DFT results

Within SevenNet-0 (machine-learned potential), rhombohedral PtCo2RuSi8 (space group R3m) (-2% biaxial strain in the (0001) plane) is found to have a total energy per atom referenced to zero strain of 3.468 meV per atom and an avg. in-plane stress (+ = tension) of -2.109 GPa.
Within MACE-MPA-0 (machine-learned potential), monoclinic Sn4Cu3Au (space group P2/m) (+0.5% biaxial strain in the (001) plane) is found to have a total energy per atom referenced to zero strain of 0.272 meV per atom and an avg. in-plane stress (+ = tension) of 0.428 GPa.
Within PBEsol, Sr6Ru2ZnO12 (space group C2/m) (-1.2% biaxial strain in the (001) plane) is found to have a total energy per atom referenced to zero strain of 3.149 meV per atom and an avg. in-plane stress (+ = tension) of -2.967 GPa.
Within PET-MAD-S 1.6+D3(BJ) (machine-learned potential), trigonal CuSbPCl (space group P3m1) (-1.5% biaxial strain in the (0001) plane) is found to have a total energy per atom referenced to zero strain of 2.682 meV per atom and an avg. in-plane stress (+ = tension) of -1.412 GPa.
Within PBE+D3(BJ), 2H-WSe2 (space group P63/mmc) (+2% biaxial strain in the (0001) plane, other dimensions held) is found to have a total energy per atom referenced to zero strain of 10.90 meV per atom and an avg. in-plane stress (+ = tension) of 4.410 GPa.
Within GFN1-xTB (tight binding), trigonal GaIn3N4 (space group P3m1) (+1.6% uniaxial strain along [0001]) is found to have a total energy per atom referenced to zero strain of 1.516 meV per atom and a uniaxial stress σ (positive in tension) of 1.888 GPa.
trigonal Te (+1.2% uniaxial strain along [0001]) was studied in rev-vdW-DF2, where its total energy per atom referenced to zero strain equals 0.678 meV per atom and its uniaxial stress σ (positive in tension) equals 0.536 GPa.
rhombohedral Al2AsSb (space group R3m) (+1.6% biaxial strain in the (0001) plane, other dimensions held) was studied in r2SCAN (remark: doubtful: it includes the strain energy of another functional's geometry), where its total energy per atom referenced to zero strain equals 14.41 meV per atom.
Pt3Zn3Sn2 (space group P-6m2) (-1.5% biaxial strain in the (0001) plane) was studied in PBEsol, where its total energy per atom referenced to zero strain equals 3.461 meV per atom and its avg. in-plane stress (+ = tension) equals -2.022 GPa.
diamond (C) (+4.5% uniaxial strain along [001]) was studied in PBE, where its total energy per atom referenced to zero strain equals 35.53 meV per atom and its uniaxial stress σ (positive in tension) equals 44.37 GPa.
Within PET-OMat-S (machine-learned potential), tetragonal In5PAs4 (space group I-4m2) (-1.5% uniaxial strain along [110]) is found to have a total energy per atom referenced to zero strain of 0.856 meV per atom and a uniaxial stress σ (positive in tension) of -0.662 GPa.
low cristobalite (SiO2) (-1% uniaxial strain along [110]) was studied in PBE, where its total energy per atom referenced to zero strain equals 0.357 meV per atom and its uniaxial stress σ (positive in tension) equals -0.547 GPa.